Simulation summary

transition-state theory on r2SCAN+rVV10 run on single Fe adatom at a type-A step edge (square microfacet) of Ag(111) (remark: this method missed its lab check on barriers; only a scale, as the barrier is under 3 kT) finished: rate per path of hopping on the terrace (100 °C) = 1.4e+11 s⁻¹, rate per path of hopping on the terrace (250 °C) = 3e+11 s⁻¹, rate per path of hopping on the terrace (400 °C) = 4.6e+11 s⁻¹
transition-state theory on RPBE with PBEsol's prefactor run on single Co adatom at a type-A step edge (square microfacet) of Rh(111) (remark: the same calculation in r2SCAN+rVV10 missed its lab check on barriers) finished: rate per path of hopping on the terrace (25 °C) = 3.4e+09 s⁻¹, rate per path of hopping on the terrace (100 °C) = 1.3e+10 s⁻¹, rate per path of hopping on the terrace (250 °C) = 6.5e+10 s⁻¹, rate per path of hopping on the terrace (400 °C) = 1.5e+11 s⁻¹
transition-state theory on PBEsol with r2SCAN+rVV10's prefactor run on single Ni adatom at a type-A step edge (square microfacet) of Re(0001) (remark: the same calculation in r2SCAN+rVV10 missed its lab check on barriers) finished: rate per path of hopping on the terrace (25 °C) = 690000 s⁻¹, rate per path of hopping on the terrace (100 °C) = 1.6e+07 s⁻¹, rate per path of hopping on the terrace (250 °C) = 5.5e+08 s⁻¹, rate per path of hopping on the terrace (400 °C) = 4e+09 s⁻¹
transition-state theory on r2SCAN+rVV10 run on single Pd adatom at a type-A step edge (square microfacet) of Os(0001) (remark: this method missed its lab check on barriers) finished: rate per path of hopping on the terrace (25 °C) = 1.5e+08 s⁻¹, rate per path of hopping on the terrace (100 °C) = 1e+09 s⁻¹, rate per path of hopping on the terrace (250 °C) = 9.1e+09 s⁻¹, rate per path of hopping on the terrace (400 °C) = 3.1e+10 s⁻¹
transition-state theory on r2SCAN+rVV10 run on lone Zr adatom on stepped Au(111) at the B step (triangular microfacet) (remark: this method missed its lab check on barriers; the prefactor is assumed, and may be tenfold off; only a scale, as the barrier is under 3 kT) finished: rate per path of hopping on the terrace (100 °C) = 5.4e+11 s⁻¹, rate per path of hopping on the terrace (250 °C) = 1.6e+12 s⁻¹, rate per path of hopping on the terrace (400 °C) = 3.2e+12 s⁻¹
transition-state theory on RPBE run on lone Au adatom on stepped Co(0001) at the B step (triangular microfacet) (remark: the same calculation in r2SCAN+rVV10 missed its lab check on barriers; only a scale, as the barrier is under 3 kT) finished: rate per path of hopping on the terrace (25 °C) = 9e+10 s⁻¹, rate per path of hopping on the terrace (100 °C) = 1.4e+11 s⁻¹, rate per path of hopping on the terrace (250 °C) = 2.5e+11 s⁻¹, rate per path of hopping on the terrace (400 °C) = 3.3e+11 s⁻¹
transition-state theory on r2SCAN+rVV10 with PBEsol's prefactor run on single Zr adatom at a densely packed step edge of Ta(110) (remark: this method missed its lab check on barriers; the slab's magnetism may be an artefact) finished: rate per path of hopping on the terrace (25 °C) = 1.3e+09 s⁻¹, rate per path of hopping on the terrace (100 °C) = 5.6e+09 s⁻¹, rate per path of hopping on the terrace (250 °C) = 2.9e+10 s⁻¹, rate per path of hopping on the terrace (400 °C) = 7.1e+10 s⁻¹
transition-state theory on RPBE with r2SCAN+rVV10's prefactor run on single Zr adatom at a type-A step edge (square microfacet) of Cu(111) (remark: the same calculation in r2SCAN+rVV10 missed its lab check on barriers; the adatom is metastable, as it's lower once it enters or rearranges the surface; only a scale, as the barrier is under 3 kT) finished: rate per path of hopping on the terrace (25 °C) = 3.1e+11 s⁻¹, rate per path of hopping on the terrace (100 °C) = 4.4e+11 s⁻¹, rate per path of hopping on the terrace (250 °C) = 6.4e+11 s⁻¹, rate per path of hopping on the terrace (400 °C) = 7.9e+11 s⁻¹